- Ge2PBr, sheet, +2% biaxial strain in its plane: PBEsol ionization potential 5.46 eV
- BaIn2Te4, 2D form, using the BaBi2Te4 cell parameters: PBE0@PBE ionization potential 6.51 eV
- PbSnO2, sheet, +2% uniaxial strain in its plane, at right angles to a shortest lattice vector, other dimensions held: LDA ionization potential 5.01 eV
- Sb4S3Te3, 2D form, ε_biax = +2% in plane: HSEsol (remark: doubtful) ionization potential 6.41 eV
- TlGaS2, 2D form, ε_biax = +1% in plane: PBEsol (remark: doubtful) ionization potential 6.59 eV
- GeS, 2D form: LDA ionization potential 4.69 eV
- Hf2TeSeS2, 2D form: LDA (remark: doubtful) ionization potential 5.73 eV
- BiSbTe3, 2D form, +1.5% in-plane uniaxial strain perpendicular to the shortest lattice vector, other dimensions fixed: TPSS ionization potential 5.20 eV
- GeInSbSe4, 2D form, using the GeBiSbSe4 cell parameters: LDA (remark: doubtful) ionization potential 5.57 eV
- Ge2SeS, 2D form: rev-vdW-DF2 ionization potential 4.40 eV
- Al2SeS, 2D form, using the Ga2SeS cell parameters: PBEsol (remark: doubtful) ionization potential 6.05 eV
- ScGe2SbS5, 2D form: PBE (remark: doubtful) ionization potential 6.59 eV
- SnGeTe2, sheet: PBEsol (remark: doubtful) ionization potential 3.96 eV
- Ge2S3Se, sheet: r2SCAN+rVV10 (remark: doubtful) ionization potential 6.18 eV
- WS2, sheet, +2% biaxial strain in its plane: WC ionization potential 5.67 eV
- Sn3MgO4, 2D form, ε_biax = +1.5% in plane: HSE06 (remark: doubtful) ionization potential 5.26 eV
- InS, 2D form, ε_biax = +0.5% in plane: r²SCAN ionization potential 5.97 eV
- Hf3SSe5, 2D form: HSE06 ionization potential 5.98 eV
- In4Te2SeS, 2D form: PBEsol ionization potential 5.64 eV
- MoS3, sheet, -0.5% biaxial strain in its plane: PBEsol (remark: doubtful: the cell may not be fully relaxed) ionization potential 6.09 eV
- MgH2O2, 2D form: PBEsol ionization potential 4.47 eV
- Sb2Se2Te, 2D form: LAK (remark: doubtful) ionization potential 5.76 eV
- VReS4, 2D form, ε_biax = +2% in plane: AM05 ionization potential 5.64 eV
- SiS2, sheet: PBEsol ionization potential 5.52 eV
- HfTiS4, 2D form, using the HfTiSe4 cell parameters: optB88-vdW ionization potential 6.75 eV
- SnSb2Te4, 2D form: revPBE+D3 ionization potential 4.65 eV
- MoS2, sheet, +1.6% uniaxial strain in its plane, at right angles to a shortest lattice vector, other dimensions held: HSE06 ionization potential 6.34 eV
- GeSe, 2D form, ε_biax = +1% in plane: PBEsol ionization potential 4.44 eV
- ZrS2, sheet, on the lattice of SnS2: HSE06@PBE ionization potential 6.90 eV
- HfSn2S6, 2D form: PBE ionization potential 6.68 eV
- SnSSe, 2D form: PBE ionization potential 6.20 eV
- VSeTe, sheet, +1% biaxial strain in its plane: r²SCAN ionization potential 5.53 eV